Calculated properties

Task: estimate the r2SCAN result for the 121Sb Mössbauer spectrum of Ca2Pd3PtSb4 (P-4m2).
Answer: average isomer shift relative to InSb 0.34 mm/s

Q: What does r2SCAN+rVV10 give for the 121Sb Mössbauer spectrum of K6Na3GaSb4 (P63/mmc)?
A: The average isomer shift relative to InSb is 0.96 mm/s.

Task: estimate the r2SCAN+rVV10 result for the 121Sb Mössbauer spectrum of Ba2Pd3AuSb4 (P-4m2).
Answer: average isomer shift relative to InSb 0.03 mm/s

Task: estimate the r2SCAN+rVV10 result for the 121Sb Mössbauer spectrum of Cs6K3AlSb4 (P6_3/mmc).
Answer: average isomer shift relative to InSb 0.93 mm/s

Task: estimate the r2SCAN result for the 121Sb Mössbauer spectrum of Ca3Ni2Zn2Sb4 (P-3m1).
Answer: average isomer shift relative to InSb 1.59 mm/s

Q: What does r2SCAN+rVV10 give for the 121Sb Mössbauer spectrum of La2NiSb4 (P-4m2)?
A: The average isomer shift relative to InSb is -0.09 mm/s.

Task: estimate the r2SCAN result for the 121Sb Mössbauer spectrum of Pb4FeSb6S14 (P2_1/c).
Answer: average isomer shift relative to InSb -5.29 mm/s

Q: What does r2SCAN+rVV10 give for the 121Sb Mössbauer spectrum of Ca2Sb3 (Pnna)?
A: The average isomer shift relative to InSb is -0.96 mm/s.

Q: What does r2SCAN give for the 121Sb Mössbauer spectrum of Ti10CrSb5 (I422)?
A: The average isomer shift relative to InSb is 2.34 mm/s.

Q: What does r2SCAN+rVV10 give for the 121Sb Mössbauer spectrum of Sb4Te3 (R-3m)?
A: The average isomer shift relative to InSb is -4.40 mm/s.

Q: What does r2SCAN+rVV10 give for the 121Sb Mössbauer spectrum of AuSb3 (R-3m)?
A: The average isomer shift relative to InSb is -2.20 mm/s.

Task: estimate the r2SCAN+rVV10 result for the 121Sb Mössbauer spectrum of Ca3GaSb3 (Pnma).
Answer: average isomer shift relative to InSb 0.94 mm/s

Q: What does r2SCAN give for the 121Sb Mössbauer spectrum of Ni4Sn3Sb9 (Cm)?
A: The average isomer shift relative to InSb is -1.25 mm/s.

Q: What does r2SCAN give for the 121Sb Mössbauer spectrum of Pb4VSb3O13 (Cm)?
A: The average isomer shift relative to InSb is 7.82 mm/s.

Task: estimate the r2SCAN result for the 121Sb Mössbauer spectrum of MgNb2Rh3Sb3 (Cc).
Answer: average isomer shift relative to InSb 2.47 mm/s

Q: What does r2SCAN give for the 121Sb Mössbauer spectrum of LaPdCuSb2 (P4/nmm)?
A: The average isomer shift relative to InSb is 0.49 mm/s.